| Compound | Space group | Case | Theory | Remark | Density of states within about 0.4 eV of the Fermi level [states/eV per atom] |
|---|---|---|---|---|---|
| Ti5NbCo6 | C2/m | Fe substituting for Co (next to 5 Co, 2 Nb and 6 Ti), 1 in 12 | PBEsol | doubtful: it relaxed to a cell whose proportions differ from the given one's by over 8% | 0.943 |